First-principles data

At the RPBE ΔSCF on r²SCAN+rVV10 geometries level, a surface Ti atom (bonded to 5 Si, and to Cl of the adsorbate; 0.1 Å above the adsorbate-free surface's top heavy atom) beside reacted HCl (split into Cl (on Ti) and H (on Si and Ti)) on bare C54-TiSi2(001) (coverage 0.64 per nm²) (remark: its lab check passed, but had no case like this; the thin slab distorts; the surface is metastable, as it has a lower form; includes a rearrangement of the slab; other products may be lower) shows a ΔBE(Ti 2p3/2) vs. the substrate peak of 0.79 eV.